{"compound": "γ-GaSe", "space_group": "R3m", "system": "freestanding sheet, 2 layers", "method": "HSE06@PBE", "CBM depth below vacuum [eV]": 3.51, "experimental value": "GaSe (phase not stated): electron affinity = 3.35 eV"}
{"compound": "4H-SiC", "space_group": "P63mc", "system": "(10-10) surface, 10.7 Å film, hydrogen-capped", "method": "PBEsol", "CBM depth below vacuum [eV]": 2.52}
{"compound": "MgF2", "space_group": "Pa-3", "system": "(001) surface, 4.9 Å film", "method": "PBE", "CBM depth below vacuum [eV]": 2.37}
{"compound": "YBiSSe2", "space_group": "R3m", "system": "sheet, 1 layer", "method": "PBE+D3(BJ)", "remark": "doubtful", "CBM depth below vacuum [eV]": 4.22}
{"compound": "GeSi3", "space_group": "P21/m", "system": "(010) surface, 7.8 Å film, hydrogen-capped", "method": "PBE", "CBM depth below vacuum [eV]": 3.19}
{"compound": "GaN", "system": "(110)-cut slab, about 10 Å thick, with Al for the outermost Ga", "method": "PBEsol", "CBM depth below vacuum [eV]": 3.82}
{"compound": "Ga2PAs", "space_group": "P3m1", "system": "(11-20) facet, 5.9 Å film", "method": "HSE06@PBE", "CBM depth below vacuum [eV]": 4.31}
{"compound": "ScVAs2Br2", "space_group": "Pm", "system": "freestanding sheet, 1 layer", "method": "PBE+D3(BJ)", "remark": "doubtful", "CBM depth below vacuum [eV]": 4.83}
{"compound": "MgZnO2", "space_group": "P3m1", "system": "(11-20) surface, 9.9 Å film", "method": "r2SCAN", "CBM depth below vacuum [eV]": 3.46}
{"compound": "ZnSe", "system": "(110) film, about 8 Å thick, with Te for the outermost Se", "method": "PBEsol", "CBM depth below vacuum [eV]": 3.39}
{"compound": "InGaS2", "system": "freestanding sheet", "method": "RPBE", "CBM depth below vacuum [eV]": 4.08}
{"compound": "rutile GeO2", "space_group": "P4_2/mnm", "system": "(100) facet, 4.4 Å film", "method": "HSE06@PBE", "CBM depth below vacuum [eV]": 5.56}